Computed values

At the r2SCAN meta-GGA level, fcc Cu symmetric tilt Σ5 (210)/[001] GB with Co solute (1 solute atom per 0.86 nm²) (remark: not checked against measurements) shows a segregation energy to the free surface, referenced to a substitutional solute in bulk Cu, most favourable site on either fracture surface (negative favours segregation) of -0.03 eV.